{"compound": "polar orthorhombic (Pca21) ZrO2 with Ge on 6.25% of the cation sites and Ce on 6.25% of the cation sites", "system": "stress-free, one quasi-random Zr28Ge2Ce2O64 cell, single domain, axis 1 the long one and 3 along the polarization as counted from fluorite", "method": "hybrid DFT (HSE06)", "remark": "not checked against measurements; the polar phase is strongly distorted", "elastic constant C44 [GPa]": 61, "elastic constant C55 [GPa]": 17, "elastic constant C66 [GPa]": 77}
{"compound": "polar orthorhombic (Pca21) HfO2 with Ca on 3.12% of the cation sites and W on 3.12% of the cation sites", "system": "stress-free, one quasi-random Hf30CaWO64 cell, single domain, axis 1 the long one and 3 along the polarization as counted from fluorite", "method": "hybrid DFT (HSE06)", "remark": "not checked against measurements", "elastic constant C44 [GPa]": 94, "elastic constant C55 [GPa]": 83, "elastic constant C66 [GPa]": 127}
{"compound": "Hf₀.₅Zr₀.₅O₂ (polar orthorhombic Pca2₁) doped with Eu on 12.5% of the cation sublattice and charge-balanced by vacancies on 3.12% of O sites", "system": "mechanically free, single Hf₁₄Zr₁₄Eu₄O₆₂ SQS, monodomain, long axis as 1, polarization as 3, sign of P taken from the fluorite reference", "method": "DFT (r2SCAN)", "remark": "not checked against measurements", "elastic constant C44 [GPa]": 74, "elastic constant C55 [GPa]": 57, "elastic constant C66 [GPa]": 96}
{"compound": "polar orthorhombic (Pca21) Hf0.5Zr0.5O2 with Ag on 6.25% of the cation sites and compensating vacancies on 4.69% of the O sites", "system": "stress-free, one quasi-random Hf15Zr15Ag2O61 cell, single domain, axis 1 the long one and 3 along the polarization as counted from fluorite", "method": "DFT (r2SCAN)", "remark": "not checked against measurements", "elastic constant C44 [GPa]": 66, "elastic constant C55 [GPa]": 62, "elastic constant C66 [GPa]": 83}
{"compound": "HfO₂ in the polar orthorhombic Pca2_1 structure with Se substituted on 6.25% of the anion sites", "system": "fully relaxed (zero stress), Hf₃₂O₆₀Se₄ supercell, single ferroelectric domain, Voigt axes 1 ∥ long lattice vector and 3 ∥ P counted from fluorite", "method": "DFT (PBEsol)", "remark": "not checked against measurements", "elastic constant C44 [GPa]": 68, "elastic constant C55 [GPa]": 81, "elastic constant C66 [GPa]": 100}